First-principles data

interstitial H in amorphous In-Ga-Zn oxide (In:Ga:Zn = 1:2:1), 171-atom sample no. 6, Fermi level at the conduction band minimum, against ½H2 | r2SCAN meta-GGA (remark: a learned potential made the glass; not checked against measurements; includes a lasting rearrangement of the glass) | E$_{form}$ at the most stable site (OH beside 2 trapped e⁻, q = -1): 0.29 eV
interstitial H in amorphous In-Ga-Zn oxide (In:Ga:Zn = 1:1:4), 156-atom sample no. 3, Fermi level at the conduction band minimum, against ½H2 | HISS (remark: a learned potential made the glass; not checked against measurements) | formation energy at the most stable site in charge state +1: -0.61 eV | energy of formation at the most favourable site (charge -1, only the hydride included at -1): 0.23 eV | E$_{form}$ at the most stable site (OH beside 2 trapped e⁻, q = -1): 0.24 eV